DFT results

[r2SCAN meta-GGA] Pd₂Te₃Se (space group P6₃mc): theoretical density = 7.74 g/cm3, energy relative to competing phases = 27 meV atom⁻¹, cohesive energy Ec = 3.23 eV per atom, total density of states (TDOS) at EF = 0.42 per eV per atom
[r2SCAN meta-GGA] CaIrO3 (space group C2/m): enthalpy of formation = -1.81 eV per atom